First-principles data

Ru(0001) (clean surface), inhibitor layer of diethyl sulfide (bound by Et2S → C2H5S* + C2H5*), 0.6 molecules per nm² in a 1.57 nm² surface cell
functional: r²SCAN+rVV10
remark: this form may be reached only by further steps
mean d(S-Ru) of the bonds to the surface: 2.29 Å
mean Bader (QTAIM) charge of a molecule's largest adsorbed fragment: -0.26 e
change in the cell's dipole moment from the uninhibited surface (positive if its positive end points outward): 0.77 e Å